DFT results

crystal, space group, theory, mean bond length between the Li site and its 4 nearest neighbours [Å]
GaCuLi₂F₆, #12, r2SCAN meta-GGA, 2.015
Li2Al2Se3Te, C2, r2SCAN meta-GGA, 2.621
Li2SiSe3, Cc, HSE06 hybrid DFT, 2.573
LiGaSTe, Cc, DFT (PBEsol), 2.589